Task: estimate the r2SCAN result for a S substitutional in diamond (carbon) (spin state with total moment 1 μB for defect charge +1 and 0 μB for defect charge 0) (remark: this method missed its lab check).
Answer: E(0/1+) - E_VBM 3.29 eV and E_CBM - E(0/1+) 1.07 eV

Task: estimate the DD-RSH-CAM result for a N interstitial defect in zircon-type hafnium silicate (remark: a lower state may be missing; an unsure finite-size correction; the carriers may be the host's own; a charge may not be stable; the guest may have taken a host atom's site; this method missed its lab check).
Answer: E(3+/5+) - E_VBM 1.48 eV and E_CBM - E(3+/5+) 7.42 eV

Q: What does r2SCAN give for the complex formed by a missing O atom and a Ca substitutional on Zr in m-zirconia (minimum-energy configuration at every charge state) (remark: its two charges lie on unlike sites or axes; not checked against measurements)?
A: The E(1-/0) - E_VBM is 3.43 eV, the ∂(ε(0/-1) − E_VBM)/∂P is 9 meV/GPa and the d(EC − ET)/dp, 0/-1 level is -8 meV/GPa.

Task: estimate the DD-RSH-CAM result for an Y substitutional on Zn in zinc-blende ZnS in #216 (remark: a less sure level; a charge may not be stable; this method missed its lab check).
Answer: E(0/1+) - E_VBM 4.02 eV, E_CBM - E(0/1+) 0.08 eV, E(1-/0) - E_VBM 4.04 eV and E_CBM - E(1-/0) 0.06 eV

Task: estimate the r2SCAN with HSE06 band edges result for an Au interstitial defect in β-silicon carbide (remark: a lower state may be missing; spin-orbit coupling matters here, and is left out; less sure for a partly filled d or f shell; the guest may have taken a host atom's site).
Answer: E(1+/2+) - E_VBM 0.80 eV and E_CBM - E(1+/2+) 1.43 eV

Task: estimate the DD-RSH-CAM result for a Rh substitutional on Al in YAG (YAG) in #230 (16a site, CN = 6 (O), d_avg = 1.92 Å) (remark: less sure for a partly filled d or f shell; the carriers may be the host's own; a charge may not be stable; the host's gap may be too wide).
Answer: E(2+/4+) - E_VBM 0.78 eV and E_CBM - E(2+/4+) 7.30 eV

Q: What does HSE06 give for the complex formed by a Fe substitutional on Ga and a Cd substitutional on Ga in gallium nitride (minimum-energy configuration at every charge state) (remark: the spin is unsure; its two charges lie on unlike sites or axes; not checked against measurements)?
A: The E(0/1+) - E_VBM is 0.07 eV, the ∂(ε(+1/0) − E_VBM)/∂P is -2 meV/GPa and the d(EC − ET)/dp, +1/0 level is 40 meV/GPa.

Task: estimate the HISS result for the complex formed by a Cu interstitial defect and a C substitutional on O in low quartz (silica) (spin state with total moment 1 μB for defect charge 0 and 0 μB for defect charge -1, metastable form of the defect at charge 0) (remark: this method missed its lab check).
Answer: E(1-/0) - E_VBM 5.20 eV and E_CBM - E(1-/0) 3.77 eV

Task: estimate the PBEsol on r2SCAN geometries result for an extra Ir atom in amorphous LaAlO3 (mean over cells' lowest sites) (remark: not checked against measurements; a learned potential made the glass).
Answer: E(2+/3+) - E_VBM 1.15 eV, E(1+/2+) - E_VBM 1.35 eV and E(1-/1+) - E_VBM 2.14 eV

Task: estimate the r2SCAN+rVV10 with HSE06 band edges + a hydrogenic model with r2SCAN's band mass result for F on Se's site in rhombohedral Bi2Se3 in R-3m (on the 6c site with 3 Bi neighbours at a mean 2.85 Å) (remark: spin-orbit coupling matters here, and is left out; this method missed its lab check).
Answer: E(0/1+) - E_VBM 0.81 eV and E_CBM - E(0/1+) 0.00 eV

Q: What does HSE06 give for the complex formed by an Y substitutional on Al and a Mg substitutional on Al in α-alumina (minimum-energy configuration at every charge state) (remark: not checked against measurements)?
A: The E(0/1+) - E_VBM is 0.41 eV, the ∂(ε(+1/0) − E_VBM)/∂P is -13 meV/GPa and the d(EC − ET)/dp, +1/0 level is 64 meV/GPa.

Q: What does DD-RSH-CAM give for a P substitutional on Te in Mg3CdTe4 in #215 (chemically ordered alloy) (remark: spin-orbit coupling matters here, and is left out; a charge may not be stable; this method missed its lab check)?
A: The E(1+/3+) - E_VBM is 0.07 eV and the E_CBM - E(1+/3+) is 3.29 eV.

Task: estimate the r2SCAN with HSE06 band edges result for a F interstitial defect in Ga3AlP4 in #215 (chemically ordered alloy) (remark: a lower state may be missing).
Answer: E(1-/1+) - E_VBM 0.43 eV and E_CBM - E(1-/1+) 1.85 eV

Q: What does r2SCAN give for the complex formed by a Si substitutional on B and a C substitutional on B in zinc-blende boron nitride (minimum-energy configuration at every charge state) (remark: the pair may not be bound; not checked against measurements)?
A: The E(0/2+) - E_VBM is 3.17 eV, the ∂(ε(+2/0) − E_VBM)/∂P is 7 meV/GPa and the d(EC − ET)/dp, +2/0 level is -3 meV/GPa.

Q: What does r2SCAN give for a Rh substitutional on Mg in magnesium oxide (minimum-energy configuration at every charge state) (remark: not checked against measurements)?
A: The E(1-/0) - E_VBM is 3.67 eV, the ∂(ε(0/-1) − E_VBM)/∂P is 32 meV/GPa and the d(EC − ET)/dp, 0/-1 level is 30 meV/GPa.

Task: estimate the r2SCAN result for a Pt substitutional on Ti in rutile titanium dioxide (spin state with total moment 1 μB for defect charge -1 and 0 μB for defect charge -2) (remark: the spin is unsure; depends on the cell's size; this method missed its lab check).
Answer: E(2-/1-) - E_VBM 2.13 eV and E_CBM - E(2-/1-) 0.08 eV

Task: estimate the r2SCAN with HSE06 band edges + a hydrogenic model with r2SCAN's band mass result for a K substitutional on Pb in tetragonal lead titanate (remark: the host's gap is unsure; this method missed its lab check).
Answer: E(1-/0) - E_VBM 0.01 eV and E_CBM - E(1-/0) 3.05 eV

Task: estimate the HSE06 result for Lu on Hf's site next to Lu on Hf's site in monoclinic HfO2 in P21/c (net spin 1 μB at charge -1 and 0 μB at charge -2, in a metastable form at charge -2) (remark: one charge is never the lowest (negative U); the pair isn't bound at some charges).
Answer: E(2-/1-) - E_VBM 0.93 eV and E_CBM - E(2-/1-) 4.79 eV

Task: estimate the G₀W₀@r2SCAN + r2SCAN+rVV10 relaxation energies result for a Ni interstitial defect in GaAlSb2 in #115 (chemically ordered alloy) (remark: a lower state may be missing; spin-orbit coupling matters here, and is left out; less sure for a partly filled d or f shell; not converged with the cell's size; not checked against measurements).
Answer: E(0/1+) - E_VBM 0.12 eV

Q: What does DD-r2SCAN give for Al on Ge's site next to N on Ge's site in diamond-cubic Ge in Fd-3m (in its lowest form at each charge)?
A: The E(2-/0) - E_VBM is 0.41 eV, the ∂(ε(0/-2) − E_VBM)/∂P is 25 meV/GPa and the d(EC − ET)/dp, 0/-2 level is 24 meV/GPa.

Q: What does HSE06 give for Bi on Si's site next to Pt on Si's site in diamond cubic Si in Fd-3m (in its lowest form at each charge) (remark: the spin is unsure)?
A: The E(0/1+) - E_VBM is 0.53 eV, the ∂(ε(+1/0) − E_VBM)/∂P is 0 meV/GPa and the d(EC − ET)/dp, +1/0 level is -18 meV/GPa.

Task: estimate the r2SCAN+rVV10 with HSE06 band edges result for Ni on Mo's site in 2H-MoSe2 in P63/mmc (remark: less sure for a partly filled d or f shell; this method missed its lab check).
Answer: E(0/1+) - E_VBM 0.19 eV, E_CBM - E(0/1+) 1.21 eV, E(1-/0) - E_VBM 0.62 eV and E_CBM - E(1-/0) 0.77 eV

Q: What does HSE06 give for a Pt interstitial defect in orthorhombic tantalum(V) nitride (remark: a lower state may be missing; spin-orbit coupling matters here, and is left out; less sure for a partly filled d or f shell; a charge may not be stable; this method missed its lab check)?
A: The E(2+/4+) - E_VBM is 0.04 eV and the E_CBM - E(2+/4+) is 2.23 eV.

Task: estimate the DD-r2SCAN result for a Cr substitutional on Zn in zinc oxide (minimum-energy configuration at every charge state) (remark: not checked against measurements).
Answer: E(1+/2+) - E_VBM 1.60 eV, ∂(ε(+2/+1) − E_VBM)/∂P -21 meV/GPa and d(EC − ET)/dp, +2/+1 level 36 meV/GPa